Formula; Symmetry; System; Theory; Remark; Volume [Å³/atom]
CdPb2SnTe4; R-3m; -; DFT-PBEsol; -; 31.2
B2Ni3Pd; Fmm2; +1% strain applied along the [100] axis; DFT-PBEsol; -; 9.3
Sn2Pb3Si3; Amm2; +1.5% biaxial strain in the (001) plane; DFT-PBEsol; -; 31.3
Ba3HfO9Sc2; P-3m1; (0001)-plane biaxial strain: +1%; DFT-PBEsol; -; 14.5
In4ScTa2; I4/mmm; -; DFT-PBEsol; -; 20.7
HgGaN3O6; R3; -; DFT-PBEsol; -; 14.8
Ta7Co; I4/mmm; -; PET-OMat-S (machine-learned potential); -; 17.3
Al2Fe6Ga3In; Cm; -; SevenNet-l3i5 (machine-learned potential); doubtful: it relaxed to a cell whose proportions differ from the given one's by over 8%; 13.2
Re2S7TeTi2; Pm; -; r2SCAN+D3(BJ); -; 19.0
BeCP2; I-42d; -; DFT-PBEsol; -; 18.8
MoSiZr; Pnma; (100)-plane biaxial strain: -2%; DFT-r2SCAN; -; 16.5
GeHfO3; Pm-3m; -; DFT-PBEsol; -; 13.4